BeUN$_{2}$ (P4/mmm)
functional: r²SCAN
volume per atom: 10.4 Å³ per atom